Calculated properties

We ran r2SCAN on SrPb3V2O8 [Amm2] and found that its volume is 13.4 Å³/atom. We ran MS-B86bl on La₃Ni₂IrZn₃ [P-6, hexagonal] and found that its volume is 20.0 Å³/atom. We ran SevenNet-0 (machine-learned potential) on Hf₃Pd₂In₃ [P-62m, hexagonal] and found that its volume is 20.4 Å³/atom. When SnSiCo₆Ge₄ [P6/mmm, hexagonal] is calculated with PET-OMat-S (machine-learned potential), the volume is 14.2 Å³/atom. When Mg₂IrSi₂ [P4/mbm, tetragonal] is calculated with r2SCAN+SOC, the volume is 16.1 Å³/atom. When Ti3CoNi3Zn [Cm] is calculated with PBEsol, the volume is 12.6 Å³/atom. We ran rSCAN on AgAlSeS [I212121] and found that its volume is 22.8 Å³/atom. We ran PBEsol on Ca₃YHf₂As₆ [C2/m, monoclinic] and found that its volume is 22.9 Å³/atom. When Zr₁₂C₆As₂PSe₃ [P-62m, hexagonal] is calculated with HSE06, the volume is 16.1 Å³/atom. When Sc₄TaN₅ [Immm, orthorhombic] is calculated with MACE-MPA-0 (machine-learned potential), the volume is 11.1 Å³/atom. We ran PET-OMat-S (machine-learned potential) on Ba₃Ag₄Sn₂ [C2/m, monoclinic] and found that its volume is 32.5 Å³/atom. When FeCo₄Pd₅PtCu [Pm, monoclinic] is calculated with EAM (force field), the volume is 13.1 Å³/atom.